{"formula": "complex of fluorine with a Si dangling bond (back-bonded to 2 Si + 1 O) in the near-interface region of HfSiO₄ on Si(001)", "case": "0.7 Å into the Si from interface 1, the upper (001) face of Si against HfSiO4", "xc": "r2SCAN meta-GGA", "remark": "one site in one model; the site was built around H, so may be tight; a lower structure may be missing; not checked against measurements", "energy released on trapping interstitial fluorine from 8.0 Å inside the silicon (positive if bound, Fermi energy at the silicon valence band top) [eV]": 2.98, "binding energy with respect to the fluorine interstitial 8.0 Å deep in the silicon (positive when bound) for a Fermi level in the middle of the silicon band gap [eV]": 3.41, "E_bind w.r.t. interstitial F lying 8.0 Å into the Si (ε_F = E_CBM of Si, positive if exothermic) [eV]": 3.45}